Computed values

Formula & System & Theory & Remark & E_seg at the most favorable segregation site, relative to a substitutional site in bulk Cu (negative if bound) [eV] \\
\hline
Ta solute atom at the [001] symmetric tilt Σ5 (310) grain boundary in face-centred cubic Cu & one solute per 0.81 nm² of boundary area & PBEsol & the same calculation in r2SCAN missed its lab check & -1.10 \\